Calculated properties

wurtzite GaN in P63mc, Zn on Ga's site next to interstitial Li, charge 0, atom: N with 1 Li at 1.93 Å, 3 Ga at 1.93 to 1.95 Å and 1 Zn at 2.11 Å, 1.9 Å from the defect / HSE06 ΔSCF on r²SCAN geometries (remark: such values missed their lab check) / binding-energy shift of the N 1s photoemission peak from its position in the defect-free material: -0.27 eV
adsorbate-free cubic-phase TaN(100) with structural distortion, N atom (bonded to C and N, and to Ta of the surface) of intact adsorbed benzotriazole, coverage 0.65 per nm² / PBEsol ΔSCF on r²SCAN+rVV10 geometries (remark: not checked against measurements; the thin slab distorts; the surface is metastable, as it has a lower form; the slab is probably too thin, so it may be 0.4 eV off) / core-level N 1s binding-energy shift (relative to N bonded to N and C in gaseous benzotriazole, after adding the adsorbate-free surface's work function): -2.83 eV
w-AlN, Mg–Ge complex (Mg_Al–Ge_Al), charge 0, atom: N with 1 Ge at 1.83 Å, 2 Al at 1.88 to 1.89 Å and 1 Mg at 2.05 Å, 1.8 Å from the defect / HSE06 ΔSCF on r²SCAN geometries (remark: such values missed their lab check) / binding-energy shift of the N 1s photoemission peak from its position in the defect-free material: 0.18 eV
clean C54 TiSi2(001) surface, N atom (bonded to 2 C and Zr, and to Ti of the surface; one of 3 alike) of intact adsorbed Zr(NMe2)4, coverage 0.64 per nm² / RPBE ΔSCF on r²SCAN+rVV10 geometries (remark: not checked against measurements; the thin slab distorts; the surface is metastable, as it has a lower form; a bond of the surface opens) / N 1s XPS chemical shift vs. N bonded to 2 C and Zr in gas-phase Zr[N(CH3)2]4 (adsorbate-free surface work function added): -0.41 eV
hydroxylated monoclinic HfO2(001) surface (7.6 bridging OH/nm²), N atom (in C4H13HfN2O; bonded to 2 C and Hf; one of 2 alike) of the adsorbed product of the step O-Hf(NMe2)3* + H2O → O-Hf(NMe2)2(OH)* + HNMe2 (earlier: Hf(NMe2)4 binds at O-H and loses NMe2 as HNMe2), coverage 0.95 per nm² / HSE06 ΔSCF on r²SCAN+rVV10 geometries (remark: not checked against measurements; the product may have lower forms) / core-level shift (CLS) of N 1s referenced to the N atom with 2 C and one Hf as nearest neighbors in an isolated Hf(NMe2)4 molecule: -0.50 eV
cubic diamond (C), N–Al complex (N_C–Al_C), charge -2, atom: N with 2 C at 1.36 Å and 1 Al at 1.68 Å, part of the defect / HSE06 ΔSCF on r²SCAN geometries (remark: such values missed their lab check; one k-point can split like atoms by about 0.3 eV) / ΔE_B(N 1s) relative to N_C (q = +1): -8.56 eV
GaN with Si3N4 films on its polar faces, N atom (bonded to 4 Si at 1.86 to 1.95 Å; 3.2 Å from the defect's centre; 3.8 Å into the amorphous Si3N4 from the interface at the Ga face (0001) of GaN) at an N vacancy (charge +1; 5.3 Å into the amorphous Si3N4 from the interface at the N face (000-1) of GaN) in a stack / r²SCAN ΔSCF on HSE06 geometries (remark: atoms' shifts narrowly missed their lab check; one small model of the interface; includes a wider rearrangement of the stack; atoms move off their sites; a bond of the stack has broken; includes this model's interface dipole) / N 1s core-level shift (CLS) from the mean binding energy inside the GaN in the absence of the defect: 1.58 eV
SiO2 on the Si3N4 substrate, N atom (bonded to 3 Si at 1.75 to 1.76 Å; 4.8 Å from the defect's centre; 5.0 Å into the amorphous Si3N4 from the other interface) at an N vacancy (charge -3; 6.2 Å into the amorphous Si3N4 from the interface) in a stack / r²SCAN ΔSCF on HSE06 geometries (remark: atoms' shifts narrowly missed their lab check; one small model of the interface; not converged with the cell's size) / XPS binding-energy shift of N 1s from the same atom's defect-free value: -1.34 eV
amorphous Ta2O5 with 4.7 OH per nm², N atom (in C9H17N2Zr; bonded to 2 C and Zr; one of 2 alike) of the adsorbed product of the step O-H* + ZrCp(NMe2)3 → O-Zr(C5H5)(NMe2)2* + HNMe2, coverage 0.79 per nm² / PBEsol ΔSCF on r²SCAN+rVV10 geometries (remark: not checked against measurements; one small patch, and a learned potential made the glass; the surface is metastable, as it has a lower form; the product may have lower forms) / N 1s core-level shift (CLS) vs. gas-phase CpZr(NMe2)3 N bonded to 2 C and Zr, mean of 3 alike atoms: -0.17 eV
hydroxylated monoclinic ZrO2(-111), with 4.5 bridging OH per nm², N atom (bonded to 2 C) of intact adsorbed 1,2,4-triazole, coverage 0.75 per nm² / HSE06 ΔSCF on r²SCAN+rVV10 geometries (remark: not checked against measurements) / core-level N 1s binding-energy shift (relative to N bonded to 2 C in gaseous triazole): -0.79 eV
Si3N4 on Si(001), N atom (bonded to 3 Si at 1.74 to 1.79 Å; 2.7 Å from the defect's centre; 0.4 Å into the Si from the interface) at an N vacancy with added 2 F (charge 0; spin moment 1 μB; at the interface) in a stack / PBEsol ΔSCF on HSE06 geometries (remark: atoms' shifts narrowly missed their lab check; one small model of the interface; the mean of any spin-split line; includes this model's interface dipole) / N 1s BE shift (reference: mean peak position inside the amorphous Si3N4, defect absent): -0.31 eV
clean Pt(111) surface, N atom (bonded to 3 H, and to Pt of the surface) of intact adsorbed NH3, coverage 0.94 per nm² / PBEsol ΔSCF on r²SCAN+rVV10 geometries (remark: not checked against measurements) / E_B(N 1s) + Φ(adsorbate-free surface) − E_B(N 1s of N bonded to 3 H in gas-phase NH3): 0.34 eV
pseudomorphic Al0.25Ga0.75N on GaN(0001), N atom (bonded to 4 Ga at 1.86 to 2.01 Å; 3.2 Å from the defect's centre; 4.2 Å into the GaN from the interface at the Ga face (0001) of GaN) at an N vacancy (charge +3; 4.2 Å into the GaN from the interface at the Ga face (0001) of GaN) in a stack / PBEsol ΔSCF on HSE06 geometries (remark: atoms' shifts narrowly missed their lab check; one small model of the interface; the alloy is an ordered stand-in) / N 1s core-level shift (CLS) from the mean binding energy inside the GaN in the absence of the defect: 1.15 eV / N 1s initial-state shift with respect to the average binding energy in the interior of the GaN without the defect: 1.28 eV / total N 1s BE shift minus its initial-state part (ref. mean line inside defect-free GaN): -0.13 eV
α-cristobalite SiO2(101) with 4.9 Q³ silanols/nm², N atom (in C12H31GaN3; bonded to 2 C and Ga) of reacted Ga(NEt2)3 (turned into C12H31GaN3 (with H from the slab, on O)), coverage 0.61 per nm² / r²SCAN ΔSCF on r²SCAN+rVV10 geometries (remark: not checked against measurements; other products may be lower) / core-level N 1s binding-energy shift (relative to N bonded to 2 C and Ga in gaseous Ga(NEt2)3): -0.03 eV / initial-state part of the N 1s shift (relative to N bonded to 2 C and Ga in gaseous Ga(NEt2)3): 0.41 eV / final-state (screening) part of the N 1s shift (relative to N bonded to 2 C and Ga in gaseous Ga(NEt2)3): -0.44 eV
hydroxyl-terminated hexagonal La2O3(0001) with a surface OH density of 10.0 nm⁻², N atom (in C6H19N3OTa; bonded to 2 C and Ta) of the adsorbed product of the step O-Ta(NMe2)4* + H2O → O-Ta(NMe2)3(OH)* + HNMe2 (earlier: Ta(NMe2)5 binds at O-H and loses NMe2 as HNMe2), coverage 0.83 per nm² / PBEsol ΔSCF on r²SCAN+rVV10 geometries (remark: not checked against measurements; one of several forms of this termination; the surface is metastable, as it has a lower form; the product may have lower forms; a little less sure, as it converged slowly) / N 1s core-level shift vs. N bonded to 2 C and Ta in gas-phase Ta(NMe2)5, averaged over 5 such atoms: -2.00 eV
zinc-blende BN, Be–Be complex (Be_B–Be_B), charge 0, atom: N with 3 B at 1.52 to 1.54 Å and 1 Be at 1.62 Å, 1.6 Å from the defect / HSE06 ΔSCF on r²SCAN geometries (remark: such values missed their lab check; the ground state's spin is unsure; less sure, as charge may have moved towards the hole) / binding-energy shift of the N 1s photoemission peak from its position in the defect-free material: -1.18 eV
clean (100)-oriented TiN surface, N atom (in C6H18N3Sn; bonded to 2 C and Sn, and to Ti of the surface; one of 3 alike) of the adsorbed product of the step Sn(NMe2)4 → Sn(NMe2)3* + NMe2*, coverage 0.86 per nm² / r²SCAN ΔSCF on r²SCAN+rVV10 geometries (remark: not checked against measurements; the product may have lower forms; the hole is probably overscreened in this small cell) / N 1s BE shift vs. N bonded to 2 C and Sn in Sn(NMe2)4(g) (WF of adsorbate-free surface added): -1.49 eV / final-state (screening) part of the N 1s shift (relative to N bonded to 2 C and Sn in gaseous Sn(NMe2)4, after adding the adsorbate-free surface's work function): -1.87 eV
bare Ge(100), with buckled dimers (p(2×2)), N atom (in NH2; bonded to 2 H, and to Ge of the surface) of the adsorbed product of the step NH3 → NH2* + H* (NH3 dissociates at a bond to H), coverage 0.78 per nm² / HSE06 ΔSCF on r²SCAN+rVV10 geometries (remark: not checked against measurements; the product may have lower forms) / ΔE_B(N 1s) relative to N bound to 3 H in NH3(g): -2.99 eV
ordered Hf0.5Zr0.5O2 in Pc, N–La complex (N_O–La_Zr), polar orthorhombic phase, Hf and Zr in alternate (001) planes, charge 0, on the O site with 2 Zr at 2.04 to 2.16 Å and 1 Hf at 2.13 Å, atom: N with 1 O at 1.54 Å, 2 Zr at 2.12 to 2.82 Å, 1 Hf at 2.14 Å and 1 La at 2.44 Å, part of the defect / PBEsol ΔSCF on r²SCAN geometries (remark: such values missed their lab check) / ΔE_B(N 1s) relative to N_O (q = -1): 2.59 eV
bare Cu(100), N atom (in C2H6N; bonded to 2 C, and to 2 Cu of the surface) of the adsorbed product of the step Ti(NMe2)4 → Ti(NMe2)3* + NMe2*, coverage 0.99 per nm² / RPBE ΔSCF on r²SCAN+rVV10 geometries (remark: not checked against measurements; the product may have lower forms) / N 1s binding energy shift with respect to N bound to 2 C and one Ti in gas-phase TDMAT (work function of the adsorbate-free surface added): -0.51 eV
clean Rh(111) surface, N atom (bonded to 2 C and Ta; one of 2 alike) of intact adsorbed Ta(NMe2)5, coverage 1.01 per nm² / PBEsol ΔSCF on r²SCAN+rVV10 geometries (remark: not checked against measurements; at best metastable, as a reacted form is lower; the hole is probably overscreened in this small cell; a charge-transfer final state, so the main line may lie higher) / core-level N 1s binding-energy shift (relative to N bonded to 2 C and Ta in gaseous Ta(NMe2)5, a mean over 5 such atoms, after adding the adsorbate-free surface's work function): 0.24 eV
Ru(0001) with 1 ML of H in fcc sites, N atom (in C8H22N2Si; bonded to 2 H, C and Si) of reacted SiH2(NHtBu)2 (turned into C8H23N2Si (with H from the slab, on Ru)), coverage 0.63 per nm² / r²SCAN ΔSCF on r²SCAN+rVV10 geometries (remark: not checked against measurements; other products may be lower) / core-level N 1s binding-energy shift (relative to N bonded to H, C and Si in gaseous SiH2(NHtBu)2, after adding the adsorbate-free surface's work function): 2.33 eV / initial-state part of the N 1s shift (relative to N bonded to H, C and Si in gaseous SiH2(NHtBu)2, after adding the adsorbate-free surface's work function): 4.29 eV / final-state (screening) part of the N 1s shift (relative to N bonded to H, C and Si in gaseous SiH2(NHtBu)2, after adding the adsorbate-free surface's work function): -1.96 eV
β-Si3N4 in P63/m, Mg on Si's site next to Mg on Si's site, charge -2, atom: N with 2 Si at 1.62 to 1.65 Å and 1 Mg at 1.93 Å, 1.9 Å from the defect / HSE06 ΔSCF on r²SCAN geometries (remark: such values missed their lab check) / N 1s XPS chemical shift vs. the equivalent site in the defect-free crystal: -2.58 eV / ΔE_B(N 1s) relative to the perfect-crystal N site average: -2.48 eV
bare Co(0001), N atom (bonded to N and O, and to Co of the surface) of intact adsorbed N2O, coverage 1.19 per nm² / r²SCAN ΔSCF on r²SCAN+rVV10 geometries (remark: not checked against measurements; at best metastable, as a reacted form is lower) / core-level N 1s binding-energy shift (relative to N bonded to N and O in gaseous N2O, after adding the adsorbate-free surface's work function): -8.41 eV / initial-state part of the N 1s shift (relative to N bonded to N and O in gaseous N2O, after adding the adsorbate-free surface's work function): -2.84 eV / final-state (screening) part of the N 1s shift (relative to N bonded to N and O in gaseous N2O, after adding the adsorbate-free surface's work function): -5.57 eV